First-principles data

According to ωB97M-V/SMD//B3LYP-D4, the aqueous cleavage of the Zn-O bond of Zn(OH)(H2O)2-OIn(OH)2(H2O) (a cluster model of an oxide of In, Ga, Zn or Sn, such as IGZO or ITO) by oxalic acid (3 further explicit waters, etchant at 1 mol/L, a path on which the metal first binds the new group) (remark: this method missed its lab check; includes the metal's uptake of water; the metal may hold too few waters; forms with a further bridge, which can be much lower, were left out) has a TS1 electronic energy relative to the free reactants (Zn-O bond forms) of -153.9 kJ/mol, a relative electronic energy of IM1 with the bond uncleaved and a new non-water group on the metal center (separated reactants as zero) of -179.1 kJ/mol and an electronic energy of TS2 (Zn–O bond formation) relative to separated reactants of -167.0 kJ/mol.
At the ωB97M-V/SMD//B3LYP-D4 level, the aqueous cleavage of the Si-F bond of Si(OSiH3)3-F (a cluster model of fluorinated SiO2) by OH⁻ (1 M etchant, 3 more waters treated explicitly, associative channel) (remark: this method missed its lab check; no saddle was found, so a constrained structure stands in for it) shows a TS1 electronic energy relative to the free reactants (Si-O bond forms) of -42.1 kJ/mol.
According to ωB97M-V/SMD//B3LYP-D4, Si–C bond breaking by HF₂⁻ ions in aqueous solution for SiF₃–CF₃, a cluster model of an unexposed or plasma-treated low-k dielectric film (1 M etchant, 3 more waters treated explicitly, associative channel) (remark: this method missed its lab check; no saddle was found, so a constrained structure stands in for it) has a TS1 electronic energy relative to the free reactants (Si-F bond forms) of -20.9 kJ/mol.
According to ωB97M-V/SMD//B3LYP-D4, the aqueous oxidation of the Si-Ge bond of SiF3-Ge(GeH3)3 (a cluster model of SiGe) by HO2⁻ (3 further explicit waters, etchant at 1 mol/L, multistep oxidation) (remark: this method missed its lab check; no saddle was found, so a constrained structure stands in for it) has a TS1 electronic energy relative to the free reactants (Si-O bond forms) of -31.5 kJ/mol.